Computed values

tetragonal IrO2 [P4_2/mnm], Fe incorporated on the Ir sublattice (Fe(Ir))
functional: RPBE on r²SCAN geometries
local magnetic moment on Fe: 3.75 μB

elementary step AlH(CH3)2* → AlH(CH3)* + CH3* over the Al/Co termination of CoAl(110) after deposition of 14.3 Al atoms per nm², 0.91 nm² surface supercell
functional: harmonic transition-state theory on optB88-vdW//rev-vdW-DF2
remark: the same calculation in rev-vdW-DF2 missed its lab check on clean surfaces' barriers
log10 of the reverse reaction rate per site in s⁻¹ at unit coverages and 300 °C: 8.2
base-10 logarithm of the reactive sticking coefficient at 300 °C: 0.0

monoclinic HfO2 [P2_1/c], Lu–F defect pair (Lu(Hf)–F(O)), charge +1, spin 1/2, on the O site with 3 Hf at a mean 2.08 Å, about C1 symmetry, nucleus: Hf with 7 O at 2.06 to 2.18 Å, 2.13 Å from the atom with the most spin
functional: PBEsol on HSE06 geometries
remark: the isotropic part lacks core polarization
isotropic hyperfine coupling constant of ¹⁷⁷Hf: -14.1 MHz
axial part (A∥ − A_iso)/2 of the ¹⁷⁷Hf hyperfine tensor: 0.44 MHz

monoclinic InGaZnO4 [P2/m], vacancy–Al defect pair (V(Zn)–Al(Zn)), cation-ordered cell, M = 1 μB at charge +2, M = 0 μB at charge +1
functional: HSE06 + one-dimensional multiphonon theory
remark: one charge is never the lowest (negative U); such values missed their lab check badly, and real capture can be far faster
direct NMP hole capture cross section, 300 K, charge state +1: 1e-18 cm²
direct NMP hole capture cross section, 150 K, charge state +1: 1e-19 cm²
direct NMP hole capture cross section, 450 K, charge state +1: 2.9e-18 cm²
hole capture coefficient C_p at 300 K by direct multiphonon capture, initial charge state +1: 8.4e-12 cm³/s
thermal activation energy of σ_p near 300 K, hole capture by the defect in charge state +1: 0.07 eV

F-covered Si(111) with one adatom bound to each topmost Si, etch step Cl2(g) → Cl (on a further Si) + Cl (on a further Si), with the surface's Si-Si and Si-Si parted, and Si-F formed (the first reaction of Cl2 near the Si-Si back bond of (*Si)SiF3; once the site has reacted with 2 F2), 1.15 nm² supercell
functional: RPBE//r²SCAN+rVV10
remark: r2SCAN+rVV10 missed its lab check on barriers; a ligand bridges two atoms, which the equation doesn't show; an adsorbed atom starts beneath the surface; another bond may react more easily
back-reaction barrier: 1.28 eV

argutite (GeO2), Mo incorporated on the Ge sublattice (Mo(Ge)), charge 0, spin 1, about D2h symmetry, nucleus: O with 2 Ge at 1.87 Å and 1 Mo at 1.97 Å, 1.97 Å from the atom with the most spin, mean of 2 alike
functional: DD-PBE0 on HSE06 geometries
isotropic ¹⁷O hyperfine constant A_iso: 4.74 MHz
anisotropic ¹⁷O hyperfine coupling constant b (A∥ = a + 2b): 1.56 MHz
¹⁷O quadrupole coupling constant: 5.01 MHz
spin density integrated over the atom's Voronoi cell: 0.020 electrons

amorphous In-Ga-O with In:Ga = 2:1, O atom (bonded to 1 In and 2 Ga at 1.83 to 2.15 Å), pristine, quenched model 8
functional: r²SCAN
remark: such values missed their lab check; a learned potential made the glass
¹⁷O quadrupolar coupling constant C_Q: 5.29 MHz
η_Q: 0.11

wurtzite AlN, Sc–Be defect pair (Sc(Al)–Be(Al)), charge 0, spin 1/2, about C1 symmetry, nucleus: Be with 3 N at 1.68 to 1.74 Å, part of the defect, 2.6 Å from the atom with the most spin
functional: PBEsol on HSE06 geometries
isotropic hyperfine coupling constant for ⁹Be: -0.97 MHz
dipolar hyperfine coupling constant T of ⁹Be (A∥ = a_iso + 2T): -0.38 MHz
quadrupole interaction constant eQV_zz/h for ⁹Be: 1.90 MHz
spin density integrated over the atom's Voronoi cell: 0.007 electrons

amorphous In-Zn oxide (In:Zn = 5:1), In atom (bonded to 5 O at 2.07 to 2.30 Å), defect-free, quenched sample 7
functional: HSE06 on r²SCAN geometries
remark: such values missed their lab check, which had only other elements; a learned potential made the glass
¹¹⁵In C_Q: -287 MHz

C on O's site with added H near the interface of amorphous SiO2 on amorphous InGaZnO4, 2.5 Å into the amorphous InGaZnO4 from interface 2
functional: HSE06
remark: one site in one model; includes a wider rearrangement of the stack; an unsure charge correction; the passivant doesn't stay bonded at the defect; not checked against measurements
E_bind (> 0 if bound) relative to interstitial H 6.0 Å into amorphous InGaZnO4, E_F at VBM (a-InGaZnO4): 0.15 eV
binding energy relative to interstitial H 6.0 Å into amorphous InGaZnO4, bound positive, midgap Fermi level of amorphous InGaZnO4: 0.15 eV

Cl substituting for Sc at the coincidence interface of Al3Sc(111) with Si-terminated 3C-SiC(111), substituting on the most open Sc site, one solute atom per 1.16 nm², matched at 4:13 surface cells, rotated by 13.9°, SiC strained by 4.1% and 4.1%
functional: r²SCAN
remark: not checked against measurements; an idealized interface, with no sites tried inside the SiC; the solute relaxes over 1 Å off that site
E_seg relative to a substitutional site in bulk Al3Sc (negative if bound): -1.55 eV

1T-HfS2, Bi incorporated on the S sublattice (Bi(S))
functional: DD-RSH-CAM
remark: not converged with the cell's size; spin-orbit coupling matters here, and is left out; an unsure finite-size correction; this method missed its lab check
(+5/+4) defect level above the top of the valence band: 0.37 eV
(+5/+4) defect level below the bottom of the conduction band: 1.70 eV

Ga2O3 with an amorphous structure, Ga atom (bonded to 5 O; 3.57 Å from the defect) at interstitial H (charge -1; as H on metal; nearest metals Ga at 1.6 Å, Ga at 2.0 Å, Ga at 3.1 Å, Ga at 3.6 Å and Ga at 3.6 Å)
functional: r²SCAN
remark: not checked against measurements; a learned potential made the glass; usually not the lowest form at this charge; without the cell's charged background, about 0.2 eV higher per unit of positive charge; with the core hole its sign may differ
initial-state Ga 1s core-level shift (CLS) from the mean Ga binding energy in the defect-free film: 0.09 eV
initial-state gallium 1s core-electron binding energy minus that of the same atom without the defect: -0.03 eV

amorphous In-Ga-Zn oxide (In:Ga:Zn = 5:1:6), In atom (neighbours O at 2.13, 2.13, 2.14, 2.15 and 2.22 Å; nearest metal Ga at 3.10 Å; 2.49 Å from the defect) at an O vacancy with one H 4.0 Å away (charge 0; as H on metal; the missing O was bonded to 4 Zn; the metals nearest to the vacant site are Zn at 1.7 Å, Zn at 1.9 Å, Zn at 2.0 Å, In at 2.5 Å and Zn at 3.2 Å)
functional: LAK on r²SCAN geometries
remark: not checked against measurements; a learned potential made the glass; it may ionize in a larger cell; the isotropic part lacks core polarization; this form is never the stable one in HSE06
isotropic hyperfine constant A_iso of ¹¹⁵In: 102 MHz
smallest-magnitude principal value of the ¹¹⁵In hyperfine tensor: 97.0 MHz
principal value of A(¹¹⁵In) with the second-largest magnitude: 98.0 MHz
¹¹⁵In hyperfine interaction along the principal axis of strongest coupling: 111 MHz

amorphous Ga-Zn oxide (Ga:Zn = 5:1), O atom (bonded to 2 Ga and 1 Zn; 2.72 Å from the defect) at interstitial H (charge -1; as a hydroxyl; nearest metals Ga at 2.4 Å, Ga at 2.5 Å, Ga at 2.6 Å, Ga at 3.1 Å and Ga at 3.2 Å)
functional: r²SCAN
remark: not checked against measurements; a learned potential made the glass; metals trap two of the electrons; includes a lasting rearrangement of the glass; without the cell's charged background, about 0.2 eV higher per unit of positive charge; with the core hole its sign may differ
initial-state O 1s core-level shift (CLS) from the mean O binding energy in the defect-free film: 0.00 eV
initial-state oxygen 1s core-electron binding energy minus that of the same atom without the defect: 0.21 eV

vacuum-separated ZrO2 (110) slab containing 6 cation planes and constructed from the tetragonal structure (space group P42/nmc), orientation given for a 3.6 × 3.6 × 5.2 Å bulk cell, each surface carrying 2 adsorbed HF per 26 Å²
functional: r²SCAN+rVV10
remark: not checked against measurements; it may have no barrier to the lower form; only metastable
surface energy (mean of both faces, relative to the crystal and free HF at 0 K): -1.00 J/m²
total energy referenced to the bulk monoclinic (P21/c) crystal and isolated HF molecules at T = 0 K: -215.0 meV per cation
relative energy (vs. this slab's lowest-energy structure found): 4 meV per cation